{"compound": "GdFeO3-type BiRhO3", "method": "r2SCAN", "electron effective mass [m0]": 2.00}
{"compound": "Au3AlSn", "space_group": "C2/m, monoclinic", "method": "r2SCAN", "occupation n_5d per Au atom": 9.6, "normalized first moment of the occupied Au 5d projected density of states about EF [eV]": -4.97, "occupation n_3p per Al atom": 2.3, "normalized first moment of the occupied Al 3p projected density of states about EF [eV]": -3.95, "occupation n_5s per Sn atom": 1.7, "normalized first moment of the occupied Sn 5s projected density of states about EF [eV]": -7.11}
{"compound": "RhCu2", "space_group": "P-3m1, trigonal", "method": "r2SCAN", "ρ × λ (worst axis) [×10⁻¹⁶ Ω m²]": 11.9}
{"compound": "Pd2ZrTe3", "space_group": "P2_1/m, monoclinic", "method": "r2SCAN+rVV10", "ρ × λ (worst axis) [×10⁻¹⁶ Ω m²]": 77.6}